First-principles data

Within ωB97M-V without VV10//ωB97X-D3(BJ), gaseous Ir(CO) (name: carbonyliridium) (remark: not checked against measurements) is found to have an electronic contribution to the mean static polarizability of 8.48 Å^3.
gaseous Zn(Me-amd) (name: (N,N'-dimethylacetamidinato)zinc) was studied in ωB97M-V without VV10//ωB97X-D3(BJ) (remark: not checked against measurements), where its electronic contribution to the mean static polarizability equals 15.6 Å^3.
Within ωB97M-V without VV10//ωB97X-D3(BJ), gaseous SeF2 (name: selenium difluoride) (remark: not checked against measurements) is found to have an electronic contribution to the mean static polarizability of 4.31 Å^3.
gaseous Si(SiMe3)F2 (name: difluoro(trimethylsilyl)silicon) was studied in ωB97M-V without VV10//ωB97X-D3(BJ) (remark: not checked against measurements), where its electronic contribution to the mean static polarizability equals 14.4 Å^3.
Within ωB97M-V without VV10//ωB97X-D3(BJ), gaseous IrCl2Br (name: bromodichloroiridium) (remark: not checked against measurements) is found to have an electronic contribution to the mean static polarizability of 14.0 Å^3.
Within ωB97M-V without VV10//ωB97X-D3(BJ), gaseous Ru(cod) (name: (1,5-cyclooctadiene)ruthenium) (remark: not checked against measurements) is found to have an electronic contribution to the mean static polarizability of 18.4 Å^3.
Within ωB97M-V without VV10//ωB97X-D3(BJ), gaseous SiO(OH)2 (name: dihydroxooxosilicon) (remark: not checked against measurements) is found to have an electronic contribution to the mean static polarizability of 5.14 Å^3.
Within ωB97M-V without VV10//ωB97X-D3(BJ), gaseous AlMe3(NMe3) (name: trimethyl(trimethylamine)aluminium) (remark: not checked against measurements) is found to have an electronic contribution to the mean static polarizability of 16.8 Å^3.
gaseous SnOI (name: iodooxotin) was studied in ωB97M-V without VV10//ωB97X-D3(BJ) (remark: not checked against measurements), where its electronic contribution to the mean static polarizability equals 12.3 Å^3.
Within ωB97M-V without VV10//ωB97X-D3(BJ), gaseous GaMe(NH2)2 (name: diamido(methyl)gallium) (remark: not checked against measurements) is found to have an electronic contribution to the mean static polarizability of 8.94 Å^3.
Within ωB97M-V without VV10//ωB97X-D3(BJ), gaseous NbF5(C2H4) (name: (ethylene)pentafluoroniobium) (remark: not checked against measurements) is found to have an electronic contribution to the mean static polarizability of 9.96 Å^3.
Within ωB97M-V without VV10//ωB97X-D3(BJ), gaseous CoCl2(OH) (name: dichloro(hydroxo)cobalt) (remark: not checked against measurements) is found to have an electronic contribution to the mean static polarizability of 10.4 Å^3.
Within ωB97M-V without VV10//ωB97X-D3(BJ), gaseous Ru(O2CH)3 (name: tris(formato)ruthenium) (remark: not checked against measurements) is found to have an electronic contribution to the mean static polarizability of 12.8 Å^3.
Within ωB97M-V without VV10//ωB97X-D3(BJ), gaseous Ir(MeCp)2 (name: bis(methylcyclopentadienyl)iridium) (remark: not checked against measurements) is found to have an electronic contribution to the mean static polarizability of 25.1 Å^3.
gaseous HfEt(NMe2)3 (name: tris(dimethylamido)(ethyl)hafnium) was studied in ωB97M-V without VV10//ωB97X-D3(BJ) (remark: not checked against measurements), where its electronic contribution to the mean static polarizability equals 25.8 Å^3.
gaseous Rh(Me-amd)(CO)2 (name: dicarbonyl(N,N'-dimethylacetamidinato)rhodium) was studied in ωB97M-V without VV10//ωB97X-D3(BJ) (remark: not checked against measurements), where its electronic contribution to the mean static polarizability equals 19.4 Å^3.
gaseous Ga(SiH3) (name: (silyl)gallium) was studied in ωB97M-V without VV10//ωB97X-D3(BJ) (remark: not checked against measurements), where its electronic contribution to the mean static polarizability equals 11.4 Å^3.
Within ωB97M-V without VV10//ωB97X-D3(BJ), gaseous Ga(SH)3 (name: tris(sulfanyl)gallium) (remark: not checked against measurements) is found to have an electronic contribution to the mean static polarizability of 14.1 Å^3.
Within ωB97M-V without VV10//ωB97X-D3(BJ), gaseous Si(OH) (name: hydroxosilicon) (remark: not checked against measurements) is found to have an electronic contribution to the mean static polarizability of 6.38 Å^3.
Within ωB97M-V without VV10//ωB97X-D3(BJ), gaseous ReOF3 (name: trifluorooxorhenium) (remark: not checked against measurements) is found to have an electronic contribution to the mean static polarizability of 6.11 Å^3.
gaseous PtMe3(OH) (name: hydroxotrimethylplatinum) was studied in ωB97M-V without VV10//ωB97X-D3(BJ) (remark: not checked against measurements), where its electronic contribution to the mean static polarizability equals 12.7 Å^3.
Within ωB97M-V without VV10//ωB97X-D3(BJ), gaseous Ru(CO)4(PH3) (name: tetracarbonyl(phosphine)ruthenium) (remark: not checked against measurements) is found to have an electronic contribution to the mean static polarizability of 18.7 Å^3.
gaseous Rh(EtCp)(C2H4)2 (name: (ethylcyclopentadienyl)bis(ethylene)rhodium) was studied in ωB97M-V without VV10//ωB97X-D3(BJ) (remark: not checked against measurements), where its electronic contribution to the mean static polarizability equals 23.7 Å^3.
gaseous Ir(OH)2 (name: dihydroxoiridium) was studied in ωB97M-V without VV10//ωB97X-D3(BJ) (remark: not checked against measurements; a ground state's spin is unsure; spin-contaminated), where its electronic contribution to the mean static polarizability equals 7.26 Å^3.
gaseous As(tBu) (name: (tert-butyl)arsenic) was studied in ωB97M-V without VV10//ωB97X-D3(BJ) (remark: not checked against measurements), where its electronic contribution to the mean static polarizability equals 12.5 Å^3.
Within ωB97M-V without VV10//ωB97X-D3(BJ), gaseous BMe(NEt2) (name: (diethylamido)(methyl)boron) (remark: not checked against measurements) is found to have an electronic contribution to the mean static polarizability of 13.8 Å^3.
gaseous GeCl3(NC4H8) (name: trichloro(pyrrolidino)germane) was studied in ωB97M-V without VV10//ωB97X-D3(BJ) (remark: not checked against measurements), where its electronic contribution to the mean static polarizability equals 18.4 Å^3.
Within ωB97M-V without VV10//ωB97X-D3(BJ), gaseous Sc(MeCp)3 (name: tris(methylcyclopentadienyl)scandium) (remark: not checked against measurements) is found to have an electronic contribution to the mean static polarizability of 33.1 Å^3.
gaseous V(OiPr) (name: isopropoxovanadium) was studied in ωB97M-V without VV10//ωB97X-D3(BJ) (remark: not checked against measurements), where its electronic contribution to the mean static polarizability equals 18.1 Å^3.
Within ωB97M-V without VV10//ωB97X-D3(BJ), gaseous GeClBr (name: bromochlorogermylene) (remark: not checked against measurements) is found to have an electronic contribution to the mean static polarizability of 10.3 Å^3.
Within ωB97M-V without VV10//ωB97X-D3(BJ), gaseous RhOF2 (name: difluorooxorhodium) (remark: not checked against measurements) is found to have an electronic contribution to the mean static polarizability of 5.54 Å^3.
Within ωB97M-V without VV10//ωB97X-D3(BJ), gaseous SnCl3(acac) (name: (acetylacetonato)trichlorotin) (remark: not checked against measurements) is found to have an electronic contribution to the mean static polarizability of 22.0 Å^3.